Calculated properties

compound	space group	case	method	remark	result
S at the Σ5 (310)[001] symmetric tilt grain boundary in bcc W	-	interstitial, 6.3 solute atoms/nm²	r2SCAN	the solute changed the boundary's structure	minimum S-W internuclear distance 2.35 angstrom; Q_Bader of solute S -1.23 e; segregation-induced normal expansion of the grain boundary, relative to the undecorated boundary 0.47 angstrom
β-Si₃N₄(0001) functionalized with NH₂ at 6.0/nm² and NH at 6.0/nm²	-	band of the bend of NH bonded to two Si (mixed with the antisymmetric Si-N stretch of NH bonded to two Si; the higher in wavenumber of 2 such; one mode per cell) at the reacting site before the step N-HfCl(NH2)2* + NH3 → N-Hf(NH2)3* + HCl (earlier: HfCl4 binds at N-H and loses Cl as HCl, then NH3 replaces the grafted group's Cl with NH2, releasing HCl (twice)), 1.5 nm² supercell	r²SCAN+rVV10	such values missed their lab check in r2SCAN+rVV10	ν̃_harm 1162 cm⁻¹; harmonic band position after H → D exchange 997 cm⁻¹
α-Al2O3	R-3c	Au on Al's site, net spin 2 μB at charge 0 and 1 μB at charge -1	HISS	such values missed their lab check	PL FWHM (0 K, electron capture, initial charge 0) 0.66 eV; FWHM at 0 K of the luminescence from hole capture by a centre of charge -1 0.64 eV
bare Mo(110) surface	-	ordered monolayer of the thiol C6H6S (R-SH → RS* + ½ H2, R = phenyl), Γ = 4.09 molecules nm⁻², 2/cell	rev-vdW-DF2	not checked against measurements; a ring has leant over, and binds through its carbons	ΔE_rxn per molecule (vs uncoated surface + gas, negative if favourable) -2.82 eV; ΔE_rxn per unit area (vs uncoated surface + gas, negative if exothermic) -11.5 eV/nm²
niobium trialuminide	I4/mmm	V impurity, element-rich limits at μi = μi(pure element) or where a vacancy formation energy reaches zero, other compounds neglected	r2SCAN	this method missed its lab check; this route is in doubt	Nb-rich equilibrium activation enthalpy of diffusion via V_Al, with its most stable site as the zero of energy 2.90 eV; activation energy for Al-vacancy-mediated diffusion at equilibrium under Al-rich conditions, referenced to the most stable site 5.98 eV
diamond-cubic Ge	Fd-3m	B on Ge's site next to N on Ge's site, net spin 2 μB at charge -2 and 1 μB at charge -3	HSE06	one charge is never the lowest (negative U); the spin is unsure; a lower electronic state was found; it has rearranged away from the named sites; the pair isn't bound at some charges; such barriers missed their lab check, and real ones can be far lower	Marcus barrier for electron capture in charge state -2 0.00 eV; Marcus barrier for valence-band hole capture by the -3 charge state 0.34 eV
the reaction SiH3N(C(CH3)(NCH3))(CH3)* → SiH2N(C(CH3)(NCH3))(CH3)* + H* on Co/Si-terminated CoSi2(110)	-	-	RPBE//rev-vdW-DF2	it probably has a faster way to split; the reactant is unbound in this method, so this means little	energy barrier for the surface reaction from the adsorbed initial state 0.22 eV
substitutionally Mo-doped MgZnO₂ (Pmc21), Mo_Mg on 3.12% of the Mg sites, 6.6×10²⁰ cm⁻³	-	ordered alloy, periodic array of neutral dopants, at the undoped r2SCAN lattice, site symmetry 1, no spin-orbit coupling	LAK on r²SCAN geometries	the same calculation in HSE06 missed its lab check; another form is close in energy, and other methods may prefer it	Fermi energy measured from the top of the valence band 3.564 eV; increase in the optical gap ΔEg,opt 0.713 eV; optical m* for n-type carriers 0.459 m_0; ωp (unscreened) 1.41 eV
β-ZrF4(100) with one added ZrF4 unit	-	ligand transfer F* + BCl3 → Cl* + BFCl2, which hands Cl to the added Zr atom (originally bonded to 6 F), 1.54 nm² cell	HSE06-D3(BJ)//r²SCAN+rVV10	r2SCAN+rVV10 missed its lab check on barriers	activation energy Ea, referenced to the adsorbed state 0.07 eV; apparent activation barrier relative to the separated reactants -0.28 eV; reverse barrier (from the adsorbed state) 0.35 eV
tungsten hemicarbide	P-31m	Ga diffusion via vacancies, W-site substitutional–vacancy pair, vacancy also on the W site	r2SCAN	not checked against measurements	impurity–vacancy binding energy (positive if attractive) 0.82 eV
α-AlF3(11-20)	-	reaction Al* + 3 F* + 3 SiI4(g) → Al vacancy + AlI3(g) + 3 SiFI3(g) at a top Al atom (originally bonded to 5 F), 1.39 nm² cell	RPBE//r²SCAN+rVV10	r2SCAN+rVV10 missed its lab check on which materials etch	overall reaction energy, normalized per atom removed 1.61 eV
noncrystalline SiO₂ surface with 4.1 OH per 100 Å²	-	etch step (*O)3SiF + HCl(g) + NH3(g) → (*O)2SiClF + *OH + NH3(g) (HCl breaking the Si-O back bond, with NH3 as the proton's relay), at the Si atom initially bonded to one F (1.58 Å) and three O (1.60, 1.61, 1.63 Å), 1.63 Å bond cleaved, 1.45 nm² surface cell	r²SCAN+rVV10	a proton is already shared or passed in the adsorbed state; one patch of a glass that a learned potential made; one site of one small amorphous model; the reference surface relaxed to a lower form; the saddle covers only a later part of the step; the surface is metastable, as it has a lower form	ZPE(TS) − ZPE(adsorbed reactant) -0.12 eV
ordered Hf₀.₅Zr₀.₅O₂	Pc	S_O, on the O sublattice with 2 Hf and 1 Zr neighbours, average bond length 2.11 Å, total magnetization 0 μB for q = +4 and 1 μB for q = +3, in a metastable structure at q = +4	DD-r²SCAN	it has rearranged away from the named sites; one charge is never the lowest (negative U); such values missed their lab check	Eem for electron capture at q = +4 (vertical, if radiative) 2.31 eV
lone Ti adatom on 3% biaxially compressed Cu(110)	-	-	transition-state theory on r²SCAN+rVV10	not checked against measurements; the adatom is metastable, as it's lower once it enters or rearranges the surface; the prefactor is assumed, and may be tenfold off	exchange frequency per pathway with a surface atom at 25 °C 1.7e+09 s⁻¹; exchange frequency per pathway with a surface atom at 100 °C 7.3e+09 s⁻¹; exchange frequency per pathway with a surface atom at 250 °C 4e+10 s⁻¹; exchange frequency per pathway with a surface atom at 400 °C 1e+11 s⁻¹
vitreous AlN	-	reaction Al-N + CH3OH → Al-OCH3 + H-N of one molecule with one Al-N bond, at one 1.9 Å bond picked for a low transition state, with the attacked Al bonded to 4 N, and the leaving N to 5 Al at angles of 85°, 96°, 104° and 133° to the bond	r²SCAN+rVV10	a learned potential made the glass; other bonds change too; rough, as the saddle's unstable mode wasn't resolved; the attacked bond doesn't fully break	ΔZPE‡ relative to the separated gas molecule and glass host 0.07 eV
ZrN(100) surface carrying 9.5 adsorbed chlorine atoms per nm², with no adsorbates beforehand	-	removal of one surface atom as ZrCl(g), surface unit cell of 0.84 nm²	RPBE//r²SCAN+rVV10	not checked against measurements; an upper bound	ΔE_rem (minimum over sites found, any ligands supplied by the surface) 6.04 eV
HCl-adsorbed anatase TiO₂(001) (7.0 HCl/nm², initially bare)	-	removal of one surface atom as TiCl4(g), surface unit cell of 1.28 nm²	rev-vdW-DF2//r²SCAN+rVV10	not checked against measurements; a rebuilt layer, which a real surface needn't reach; an upper bound; the starting surface has a lower form	ΔE_rem (minimum over sites found, any ligands supplied by the surface) 2.76 eV
solution-phase reaction Si(OH)₂(OSiH₃)(CH₂NH₂) + H₃PO₄ → Si(OH)₂(CH₂NH₂)(OP(O)(OH)₂) + SiH₃(OH) (solvent: water)	-	non-ionized species at 1 mol·L⁻¹ in pure water, solvent not modeled explicitly	ωB97M-V/SMD//B3LYP-D4	checked against only a few measurements	change in Gibbs energy on reaction at 25 °C -52.0 kJ/mol; ΔrE (electronic) -68.7 kJ/mol
amorphous InGaZnO4 with 6.9 OH per nm²	-	band of the bend of OH bonded to Ga (mixed with the bend of OH bonded to two Zn; the lower in wavenumber of 2 such; one mode per cell) at the reacting site before the step O-H* + O-AlCl2* → (O)2AlCl* + HCl (earlier: AlCl3 monomer binds at O-H and loses Cl as HCl), 1.2 nm² cell	PBEsol	not checked against measurements; one small patch, and a learned potential made the glass; other bonds also changed, which the equation doesn't show; rough, from few k-points	IR band intensity per simulation cell (sum over both field directions parallel to the surface) 14 km/mol
reconstruction of the F-bearing fluorinated (-111) facet of m-HfO₂, after HF adsorption (3.1 molecules nm⁻²)	-	surface unit cell of 1.31 nm²	r²SCAN+rVV10	a rebuilt layer, which a real surface needn't reach; from a provisional projection	bond-averaged F-Hf ICOHP for added F atoms with Hf coordination number 2 -4.40 eV; avg. F-Hf bond order from ICOBI, added F on 2 Hf 0.44
unsupported 6-cation-layer Hf₀.₅Zr₀.₅O₂ (-111) slab cleaved from the monoclinic P21/c phase	-	Hf and Zr in alternate planes, with 2 H2O taken up on each face, doped with 2 Y for Hf and 1 O vacancy per 44 Å² cell, dopants in the middle layers	one-shot HSE06 on r²SCAN+rVV10 orbitals and geometries	not checked against measurements	dopant formation energy with bixbyite Y₂O₃ as source and monoclinic HfO₂ as sink 0.689 eV per Y
AlBrCl2 adsorbed on Al-terminated D023-ZrAl3(110)	-	-	rev-vdW-DF2	-	zero-point energy change on adsorption (ΔZPE) 0.01 eV; Bader charge on the adsorbate (net) -1.23 e; ΔΦ_ads at an area of 1.47 nm² per adsorbate 0.51 eV; harmonic ν_max of the adsorbate 362 cm⁻¹
clean InAs(001)-(2×4)β2	-	reaction Ga(C2H5)3(g) → Ga(C2H5)2* + C2H5* (dissociative adsorption) at the two atoms of one dimer (bare As and bare As), first-layer dimer, supercell area 2.96 nm²	transition-state theory on rev-vdW-DF2//r²SCAN+rVV10	r2SCAN+rVV10 missed its lab check on barriers	log10 k_ads→TS (k in s⁻¹) at 400 °C 4.9; log10 k_ads→TS (k in s⁻¹) at 550 °C 6.3; log10 k_ads→TS (k in s⁻¹) at 700 °C 7.3
Ge(OH)₃–SiH₃ + H2O (aqueous Ge–Si cleavage assisted by H₃PO₄, SiGe cluster model)	-	3 added explicit waters, c(etchant) = 1 mol/L, associative path instead of the lowest path located	ωB97M-V/C-PCM//B3LYP-D4	this method missed its lab check; ωB97M-V's barriers for Ge and SiGe are far above those from measured etch rates	maximum Gibbs energy rise from the reactants or any minimum to a later transition state at 25 °C 199.8 kJ/mol
Ru(10-10) slab, initially bare, with Br surface coverage of 4.4 atoms per square nanometre	-	surface unit cell of 0.92 nm²	r²SCAN+rVV10	r2SCAN+rVV10's magnetism here may be an artefact; this method missed its lab check on level shifts	work function (WF) 5.21 eV; ΔWF vs. unmodified surface 0.35 eV
Al₃YN₄	Cm	Re_Y, chemically ordered alloy, growth conditions giving the lowest formation energy, Δμ(Re) = 0 eV, Δμ(Y) = -2.89 eV with respect to elemental Re and Y	r²SCAN with HSE06 band edges	the host itself is unstable; the chemical potentials are unsure; not checked against measurements	formation energy E_f of the defect with charge +2 for a Fermi level at the top of the valence band -3.18 eV; formation energy E_f of the defect with charge +1 for a Fermi level at the top of the valence band -1.21 eV; formation energy E_f of the defect with charge 0 for a Fermi level at the top of the valence band 1.60 eV; formation energy E_f of the defect with charge -1 for a Fermi level at the top of the valence band 5.35 eV; formation energy E_f of the defect with charge -2 for a Fermi level at the top of the valence band 8.62 eV; formation energy with the Fermi level at midgap 0.53 eV
P on Ni's site in amorphous Ni50Zr50	-	mean over sites	r2SCAN	not checked against measurements; a learned potential made the glass; only 2 sites gave a value	E_sub with μ_P and μ_Ni set to the bulk elements -2.19 eV
bare Ir(111)	-	band of the Hf-N stretch of N bonded to two C, Hf and Ir (mixed with the skeletal bend at N bonded to two C, Hf and Ir; one mode per cell) at the reacting site after the step Hf(NMe2)4 → Hf(NMe2)3* + NMe2*, 1.0 nm² cell	rev-vdW-DF2	not checked against measurements; the product may have lower forms	out-of-plane IR intensity per cell 0.9 km/mol
free sheet of graphene	-	etch step O2(g) → 2 O (each on 2 C) (O2 breaking its O-O bond), surface unit cell of 1.30 nm²	rev-vdW-DF2//r²SCAN+rVV10	not checked against measurements	pre-reaction adsorption energy, negative for a bound state -0.11 eV; ΔE_rxn (separated reactants → product) 1.64 eV
amorphous indium-zinc oxide (1:2 In:Zn)	-	Zn atom (bonded to 3 O; to 4 O without the defect; 2.49 Å from the defect) at an O vacancy holding one H (charge +1; as H on metal; the missing O was bonded to 5 Zn; nearest metals Zn at 1.9 Å, Zn at 2.0 Å, Zn at 2.1 Å, Zn at 2.4 Å and Zn at 2.5 Å)	HSE06 on r²SCAN geometries	such values missed their lab check; a learned potential made the glass	⁶⁷Zn quadrupolar coupling constant C_Q 54.6 MHz
rutile TiO2 with 1 Be for Ti and 1 W for Ti in 16 formula units	-	lowest arrangement found, stress-free, space group P1, the ideal rutile cell's axes a ≤ b, single domain at 0 K and fixed strain	LDA	the same calculation in r2SCAN+rVV10 missed its lab check; the rutile cell is partly reconstructed; the rutile cell can't hold a distortion that may lower it; the cell is polar, so this may be a frozen ferroelectric's response; undoped rutile TiO2 comes out much too soft	c-axis large-signal dielectric constant κ for a ±1 MV/cm field swing 132; electric polarisation induced by a 1 MV/cm field in the less polarisable sense of the c axis 11.32 μC cm⁻²; U_stored (1 MV/cm, E ∥ c, stiffer polarity) 5.38 J/cm³; polarization change ΔP from 0 to 1 MV/cm along the softer of the ±c directions 11.89 μC cm⁻²; energy storage density at 1 MV/cm in the softer direction along the c axis 5.77 J/cm³
niobium monoarsenide	I4₁md	isolated 0.68 nm thick (112) slab, 6-atomic-layer slab with inequivalent surfaces, ordered F overlayer adsorbed on the Nb-terminated top at a coverage of 3.2 atoms nm⁻², current in the [1-10] direction at 300 K, from atomic-sphere projections	r2SCAN	magnetic here, unlike the bulk, perhaps spuriously; functionals differ widely on its moments; very sensitive to the Fermi level	fraction of the ballistic conductance carried by layer 6 from the top (As) 1.7 %